Computed values

an O vacancy with 2 N in place of 2 O beside it near the interface of amorphous HfO2 on amorphous In2O3, 2.4 Å into the amorphous In2O3 from interface 1 by HSE (remark: one site in one model; a metastable level; the glass itself may hold the carrier; a nearby site is lower; a lower state of another sort isn't counted; this method missed its lab check) -> (+2/+1) charge transition level above the VBM of amorphous In₂O₃ 1.89 eV